Q: What does r2SCAN+rVV10 give for the Ta_n cluster (n = 3) on a clean wurtzite ZnO(101̄0) slab (lowest-energy motif found, surface reactions not excluded) (remark: may include a change of the surface itself; it reacts with the surface, and a lower structure may well be missing)?
A: The minimum Ta-Ta interatomic distance in the cluster is 3.21 Å, the minimum distance to surface O atoms is 1.79 Å, the overall charge state of the cluster from Bader charge analysis is 7.19 e, the μ_spin(cluster), Hirshfeld is 0.0 μ_B and the E_adh, frozen free-cluster reference (positive = bound) is 22.53 eV.

Task: estimate the DFT (r2SCAN) result for the C interstitial adjacent to the H interstitial in silicon-I (charge +1, Cs symmetry, local vibrational mode: the 2nd highest of 7, a bend or wag of H across its bond to C).
Answer: ω_harm 1073 cm^-1, harmonic wavenumber for a supercell of 64 lattice sites with single-k-point sampling 1087 cm^-1 and harmonic vibrational wavenumber after ¹²C → ¹³C isotopic substitution of the defect's C 1071 cm^-1

Q: What does r2SCAN+rVV10 give for lone nickel adatom on suspended monolayer 1H-WS₂ with one W vacancy and its entire first S coordination shell of six atoms also vacant (relaxed adsorbed position, 74 atoms per periodic cell of the sheet)?
A: The E_HOMO − E_vac (atom side) is -5.70 eV and the LUMO energy relative to the vacuum level on the atom's side is -5.48 eV.

Task: estimate the DFT (PBEsol) result for an isolated Ru adatom on Mo(110) with 25% In in the top layer (remark: not checked against measurements; the added element's arrangement is assumed).
Answer: surface migration energy by the hopping mechanism, easiest direction 1.569 eV and surface exchange barrier 1.913 eV

Q: What does transition-state theory on ωB97M-V//r2SCAN+rVV10 give for the reaction BuPO3H2 → O2P(OH)Bu* + H* (by O-H scission; BuPO3H2 = butylphosphonic acid) on a-Ta₂O₅ slab with 4.7 surface OH per nm² (at a gas pressure of 10 Pa, in a 1.27 nm² simulation cell) (remark: r2SCAN+rVV10 missed its lab check on sticking probabilities; one patch of a glass that a learned potential made; the product can fall back, so it assumes a further step that takes 1 s; the slab has a lower form; with estimated vibrations)?
A: The log10 of the net rate per site in s⁻¹ at 150 °C, ignoring competing reactions is -3.7, the log10 of the net rate per site in s⁻¹ at 250 °C, ignoring competing reactions is -2.9, the log10 of the net rate per site in s⁻¹ at 350 °C, ignoring competing reactions is -2.4 and the log10 of the net rate per site in s⁻¹ at 450 °C, ignoring competing reactions is -3.5.

Task: estimate the RPBE on r2SCAN+rVV10 geometries result for one Ru atom on a free-standing octahedral (1T) TiS₂ monolayer missing one S atom from its upper face (remark: not checked against measurements).
Answer: activation energy for passing through the sheet from above, starting from the landing site 1.11 eV and permeation barrier through the sheet from the lower side, relative to the adsorption site where the atom lands 1.52 eV

Q: What does DFT (PBEsol) give for the Σ67 (337)[1-10] symmetric tilt grain boundary in diamond-cubic Ge (remark: not checked against measurements; a lower structure may exist; may depend on the cell's size)?
A: The work of separation into two free surfaces is 1.53 J m-2.

Q: What does HSE06 on r2SCAN geometries give for an O atom (bonded to 2 In and 1 Ga; 2.92 Å from the defect) at an O vacancy holding one H (charge -1; as H on metal; the missing O was bonded to 3 In and 1 Zn; nearest metals In at 1.7 Å, In at 2.1 Å, In at 2.5 Å, In at 2.7 Å and Zn at 3.7 Å) in amorphous In-Ga-Zn oxide (In:Ga:Zn = 3:1:2) (remark: such values missed their lab check; a learned potential made the glass; it may ionize in a larger cell; metals trap two of the electrons, and in HSE06 such forms are almost never as stable as charge +1)?
A: The nuclear quadrupole coupling constant C_Q of ¹⁷O is 5.44 MHz.